compound & system & theory & remark & reaction energy of formation from gaseous NH$_3$ and gaseous H$_2$ [eV] \\
\hline
NH$_2$ adsorbate on Ir(111) precovered with acetylacetonate (acac) at an areal density of 1.9 nm⁻² & 1.61 nm² cell, acac: acetylacetonate & rev-vdW-DF2 & this method missed its lab check on clean surfaces & -0.35 \\